Computed values

Ba1 Pd1 S2 (Cmcm) by hybrid DFT (HSE06) → calculated lowest direct bandgap 1.19 eV
SrIrSb (I41md) by DFT (r2SCAN) → ΔE_f -0.7 eV per atom